DFT results

wurtzite-phase AlN (0001) layer between two grounded Ni-terminated NiSi2 (001) contacts, 8 cation planes thick, fluorite-type NiSi2 strained to fit the film, abrupt single-domain model, polarized from bottom to top, with one N vacancy in the outermost layer at the bottom interface, one per 75 Å², neutral cell / PBEsol on r²SCAN+rVV10 geometries (remark: not checked against measurements; an electrode reconstructed) / vacancy creation energy referred to N2 at 0 K, with no correction 2.75 eV
short-circuited Ru(0001)/Pca2_1-ZrO2(111)/Ru(0001) heterostructure, 6 cation planes thick, hcp Ru strained to fit the film, abrupt single-domain model, polarization counted from cubic fluorite, polarized from bottom to top, with one O vacancy just above cation plane 4 from the bottom (by its place in the cubic fluorite), on a site that is threefold in the bulk, one per 46 Å², neutral cell / r²SCAN+rVV10 (remark: not checked against measurements; an energy is sensitive to spin) / vacancy creation energy referred to O2 at 0 K, with no correction 6.46 eV
short-circuited Ru(0001)/Pca2_1-HfO2(111)/Ru(0001) heterostructure, 6 cation planes thick, hcp Ru strained to fit the film, abrupt single-domain model, polarization counted from cubic fluorite, polarized from bottom to top, with one O vacancy just under cation plane 3 from the bottom (by its place in the cubic fluorite), on a site that is fourfold in the bulk, one per 45 Å², neutral cell / RPBE on r²SCAN+rVV10 geometries (remark: not checked against measurements) / vacancy creation energy referred to O2 at 0 K, with no correction 5.59 eV
(0001)-oriented wurtzite Al0.67Sc0.33N between shorted (111)-oriented iridium electrodes, 8 cation planes thick, ordered alloy with zigzag chains of the rarer cation, fcc Ir strained to fit the film, abrupt single-domain model, polarized from bottom to top, with one N vacancy in the outermost layer at the bottom interface, one per 55 Å², neutral cell / PBEsol with a finer k-mesh on r²SCAN+rVV10 geometries (remark: not checked against measurements) / vacancy creation energy referred to N2 at 0 K, with no correction 1.56 eV
CoAl(110)/wz-AlN(0001)/CoAl(110) stack in short circuit, 8 cation planes thick, CsCl-type CoAl strained to fit the film, abrupt single-domain model, polarized from bottom to top, with one N vacancy in the outermost layer at the bottom interface, one per 42 Å², neutral cell / spin-polarized r²SCAN+rVV10 on geometries relaxed without spin (remark: not checked against measurements) / vacancy creation energy referred to N2 at 0 K, with no correction 3.12 eV
(0001)-oriented wurtzite Al0.67Sc0.33N between shorted (110)-oriented molybdenum electrodes, 8 cation planes thick, ordered alloy with zigzag chains of the rarer cation, bcc Mo strained to fit the film, abrupt single-domain model, polarized from bottom to top, with one N vacancy in the outermost layer at the bottom interface, one per 83 Å², neutral cell / LDA on r²SCAN+rVV10 geometries (remark: not checked against measurements) / vacancy creation energy referred to N2 at 0 K, with no correction 2.64 eV